First-principles data

compound  symmetry  system  functional  remark  quadrupole coupling eQVzz/h of ⁴⁵Sc [MHz]
α-quartz SiO₂  #154  substitutional scandium on the silicon site (Sc_Si), charge 0, spin 1/2, about C1 symmetry, nucleus: Sc with 4 O at 1.89 to 2.11 Å, part of the defect, 2.11 Å from the atom with the most spin  r2SCAN on HSE06 geometries  not checked against measurements; HSE06, which gave the structure, may spread the hole too far  -44.3
diamond cubic Si  Fd-3m  interstitial Sc, charge 0, spin 3/2, about Td symmetry, nucleus: Sc with 10 Si at 2.50 to 2.79 Å, part of the defect and with the most spin  HSE  not checked against measurements; the ground state is unsure; sensitive to the k-mesh  0.00
bixbyite In₂O₃  -  substitutional scandium on the indium site (Sc_In), charge +1, spin 1/2, on the In site with 6 O at a mean 2.19 Å, about C1 symmetry, nucleus: Sc with 6 O at 2.06 to 2.21 Å, part of the defect, 2.19 Å from the atom with the most spin  PBEsol on HSE06 geometries  not checked against measurements  -19.0